Calculated properties

According to HSE, Fe_i in corundum (aluminium oxide) (charge +1, spin 3/2, about Ci symmetry, nucleus: O with 4 Al at 1.88 to 2.04 Å and 1 Fe at 2.08 Å, 2.08 Å from the atom with the most spin, mean of 2 alike) has a smallest-magnitude principal value of the ¹⁷O hyperfine tensor of -11.5 MHz, a ¹⁷O HFC principal value Aii (second largest in magnitude) of -12.5 MHz, a ¹⁷O HFC principal value Aii (greatest in magnitude) of -20.3 MHz and a core correction A1c to the ¹⁷O Fermi-contact hyperfine coupling of 1.45 MHz.
At the HSE level, a V_Si-V_N pair in sinoite (disilicon dinitride oxide) (charge 0, spin 1/2, about C1 symmetry, nucleus: O with 2 Si at 1.62 to 1.63 Å, 2.67 Å from the atom with the most spin) shows a smallest-magnitude principal value of the ¹⁷O hyperfine tensor of 0.55 MHz, a ¹⁷O HFC principal value Aii (second largest in magnitude) of 0.59 MHz, a ¹⁷O HFC principal value Aii (greatest in magnitude) of -18.6 MHz and a core correction A1c to the ¹⁷O Fermi-contact hyperfine coupling of 5.01 MHz.
At the HSE level, Ru on Hf's site in monoclinic HfO2 in P21/c (charge -3, spin 1/2, about C1 symmetry, nucleus: O with 3 Hf at 2.04 to 2.13 Å, 3.14 Å from the atom with the most spin) (remark: this charge is never the stable one) shows a smallest-magnitude principal value of the ¹⁷O hyperfine tensor of -1.79 MHz, a ¹⁷O HFC principal value Aii (second largest in magnitude) of -1.85 MHz, a ¹⁷O HFC principal value Aii (greatest in magnitude) of -3.58 MHz and a core correction A1c to the ¹⁷O Fermi-contact hyperfine coupling of 0.19 MHz.
According to HSE, a B_Si-As_Si pair in low quartz (silicon dioxide) (charge -1, spin 1/2, about C1 symmetry, nucleus: O with 1 Si at 1.61 Å and 1 As at 1.76 Å, 1.76 Å from the atom with the most spin) (remark: this charge is never the stable one) has a smallest-magnitude principal value of the ¹⁷O hyperfine tensor of -15.2 MHz, a ¹⁷O HFC principal value Aii (second largest in magnitude) of -15.4 MHz, a ¹⁷O HFC principal value Aii (greatest in magnitude) of -30.3 MHz and a core correction A1c to the ¹⁷O Fermi-contact hyperfine coupling of 3.19 MHz.
According to HSE, a V_Zn-Mg_Zn pair in wurtzite zinc(II) oxide in #186 (charge +1, spin 3/2, about Cs symmetry, nucleus: O with 3 Zn at 2.00 to 2.01 Å, with the most spin, mean of 2 alike) has a smallest-magnitude principal value of the ¹⁷O hyperfine tensor of 23.5 MHz, a ¹⁷O HFC principal value Aii (second largest in magnitude) of 23.5 MHz, a ¹⁷O HFC principal value Aii (greatest in magnitude) of -100 MHz and a core correction A1c to the ¹⁷O Fermi-contact hyperfine coupling of 35.6 MHz.
According to HSE, F_O in monoclinic HfZrO4 (hafnium zirconate) in #7 (polar orthorhombic phase, Hf and Zr in alternate (001) planes, charge 0, spin 1/2, on the O site with 1 Hf and 2 Zr at a mean 2.11 Å, about C1 symmetry, nucleus: O with 2 Zr at 2.01 to 2.21 Å and 1 Hf at 2.09 Å, 2.21 Å from the atom with the most spin) has a smallest-magnitude principal value of the ¹⁷O hyperfine tensor of -0.13 MHz, a ¹⁷O HFC principal value Aii (second largest in magnitude) of 0.32 MHz, a ¹⁷O HFC principal value Aii (greatest in magnitude) of -11.1 MHz and a core correction A1c to the ¹⁷O Fermi-contact hyperfine coupling of 2.11 MHz.
According to HSE, C_O in cassiterite (stannic oxide) (charge -1, spin 1/2, about C2v symmetry, nucleus: O with 3 Sn at 2.03 to 2.10 Å, 3.0 Å from the atom with the most spin, mean of 4 alike) has a smallest-magnitude principal value of the ¹⁷O hyperfine tensor of -6.93 MHz, a ¹⁷O HFC principal value Aii (second largest in magnitude) of -7.29 MHz, a ¹⁷O HFC principal value Aii (greatest in magnitude) of -14.2 MHz and a core correction A1c to the ¹⁷O Fermi-contact hyperfine coupling of 1.42 MHz.
According to HSE, Mg on In's site next to a vacancy of In in bixbyite In2O3 in Ia-3 (charge -1, spin 1/2, on the In site with 6 O at a mean 2.18 Å and the In site with 6 O at a mean 2.19 Å, about C1 symmetry, nucleus: O with 4 In at 2.16 to 2.26 Å, 3.61 Å from the atom with the most spin) has a smallest-magnitude principal value of the ¹⁷O hyperfine tensor of -2.06 MHz, a ¹⁷O HFC principal value Aii (second largest in magnitude) of -2.30 MHz, a ¹⁷O HFC principal value Aii (greatest in magnitude) of -11.2 MHz and a core correction A1c to the ¹⁷O Fermi-contact hyperfine coupling of 2.27 MHz.
At the HSE level, V_Ti in rutile titania in #136 (charge 0, spin 1, about C1 symmetry, nucleus: O with 2 Ti at 1.80 Å, 2.49 Å from the atom with the most spin) (remark: the state is in doubt) shows a smallest-magnitude principal value of the ¹⁷O hyperfine tensor of 0.36 MHz, a ¹⁷O HFC principal value Aii (second largest in magnitude) of 0.93 MHz, a ¹⁷O HFC principal value Aii (greatest in magnitude) of -3.33 MHz and a core correction A1c to the ¹⁷O Fermi-contact hyperfine coupling of 0.92 MHz.
According to HSE, a V_In-Hf_In pair in monoclinic InGaZnO4 (indium gallium zinc oxide) in #10 (Ga and Zn ordered in rows, charge -1, spin 1/2, on the In site with 6 O at a mean 2.19 Å and the In site with 6 O at a mean 2.19 Å, about C1 symmetry, nucleus: O with 1 Zn at 2.02 Å and 2 In at 2.23 Å, with the most spin) has a smallest-magnitude principal value of the ¹⁷O hyperfine tensor of 82.1 MHz, a ¹⁷O HFC principal value Aii (second largest in magnitude) of 83.0 MHz, a ¹⁷O HFC principal value Aii (greatest in magnitude) of -316 MHz and a core correction A1c to the ¹⁷O Fermi-contact hyperfine coupling of 114 MHz.
At the HSE level, P_Si in zircon-type hafnium orthosilicate (charge -2, spin 1/2, about C1 symmetry, nucleus: O with 1 P at 1.80 Å and 2 Hf at 2.03 to 2.08 Å, 1.8 Å from the atom with the most spin) (remark: this charge is never the stable one) shows a smallest-magnitude principal value of the ¹⁷O hyperfine tensor of -100 MHz, a ¹⁷O HFC principal value Aii (second largest in magnitude) of -101 MHz, a ¹⁷O HFC principal value Aii (greatest in magnitude) of -158 MHz and a core correction A1c to the ¹⁷O Fermi-contact hyperfine coupling of 13.9 MHz.
According to HSE, a V_O-V_O pair in monoclinic zirconium oxide in #14 (charge +1, spin 1/2, on the O site with 4 Zr at a mean 2.21 Å and the O site with 3 Zr at a mean 2.09 Å, about C1 symmetry, nucleus: O with 4 Zr at 2.14 to 2.30 Å, 6.09 Å from the atom with the most spin) has a smallest-magnitude principal value of the ¹⁷O hyperfine tensor of -11.0 MHz, a ¹⁷O HFC principal value Aii (second largest in magnitude) of -11.0 MHz, a ¹⁷O HFC principal value Aii (greatest in magnitude) of -15.0 MHz and a core correction A1c to the ¹⁷O Fermi-contact hyperfine coupling of 0.82 MHz.